Crystal  System  Functional  Result
gaseous TiCl2Br  name: bromodichlorotitanium  ωB97M-V//ωB97X-D3(BJ)  Ti 3d weight in the hole orbital created by vertical ionization 80 %; Ti 4s weight in the hole orbital created by vertical ionization 10 %; ionized-orbital character not attributable to occupied free-atom shells (vertical ionization) 6 %; √⟨r²⟩ of the orbital emptied upon vertical ionization 1.1 angstrom
gaseous TiHF  name: fluorohydridotitanium  ωB97M-V//ωB97X-D3(BJ)  Ti 3d weight in the hole orbital created by vertical ionization 50 %; Ti 4s weight in the hole orbital created by vertical ionization 42 %; ionized-orbital character not attributable to occupied free-atom shells (vertical ionization) 5 %; √⟨r²⟩ of the orbital emptied upon vertical ionization 1.5 angstrom
gaseous Ti(NMe2)2  name: bis(dimethylamido)titanium  ωB97M-V//ωB97X-D3(BJ)  Ti 3d weight in the hole orbital created by vertical ionization 50 %; Ti 4s weight in the hole orbital created by vertical ionization 44 %; √⟨r²⟩ of the orbital emptied upon vertical ionization 1.7 angstrom
gaseous TiCp(OH)  name: (cyclopentadienyl)(hydroxo)titanium  ωB97M-V//ωB97X-D3(BJ)  Ti 3d weight in the hole orbital created by vertical ionization 64 %; Ti 4s weight in the hole orbital created by vertical ionization 30 %; √⟨r²⟩ of the orbital emptied upon vertical ionization 1.5 angstrom
gaseous TiMe2  name: dimethyltitanium  ωB97M-V//ωB97X-D3(BJ)  Ti 3d weight in the hole orbital created by vertical ionization 54 %; Ti 4s weight in the hole orbital created by vertical ionization 38 %; √⟨r²⟩ of the orbital emptied upon vertical ionization 1.5 angstrom
gaseous TiCl2(OH)  name: dichloro(hydroxo)titanium  ωB97M-V//ωB97X-D3(BJ)  Ti 3d weight in the hole orbital created by vertical ionization 79 %; Ti 4s weight in the hole orbital created by vertical ionization 12 %; ionized-orbital character not attributable to occupied free-atom shells (vertical ionization) 7 %; √⟨r²⟩ of the orbital emptied upon vertical ionization 1.1 angstrom
gaseous TiFCl  name: chlorofluorotitanium  ωB97M-V//ωB97X-D3(BJ)  Ti 3d weight in the hole orbital created by vertical ionization 53 %; Ti 4s weight in the hole orbital created by vertical ionization 39 %; ionized-orbital character not attributable to occupied free-atom shells (vertical ionization) 4 %; √⟨r²⟩ of the orbital emptied upon vertical ionization 1.5 angstrom
gaseous TiCl2(OEt)  name: dichloro(ethoxo)titanium  ωB97M-V//ωB97X-D3(BJ)  Ti 3d weight in the hole orbital created by vertical ionization 79 %; Ti 4s weight in the hole orbital created by vertical ionization 12 %; ionized-orbital character not attributable to occupied free-atom shells (vertical ionization) 6 %; √⟨r²⟩ of the orbital emptied upon vertical ionization 1.2 angstrom
gaseous TiCl(OH)  name: chloro(hydroxo)titanium  ωB97M-V//ωB97X-D3(BJ)  Ti 3d weight in the hole orbital created by vertical ionization 53 %; Ti 4s weight in the hole orbital created by vertical ionization 42 %; √⟨r²⟩ of the orbital emptied upon vertical ionization 1.5 angstrom
gaseous Ti(OMe)3  name: trimethoxotitanium  ωB97M-V//ωB97X-D3(BJ)  Ti 3d weight in the hole orbital created by vertical ionization 76 %; Ti 4s weight in the hole orbital created by vertical ionization 17 %; ionized-orbital character not attributable to occupied free-atom shells (vertical ionization) 5 %; √⟨r²⟩ of the orbital emptied upon vertical ionization 1.2 angstrom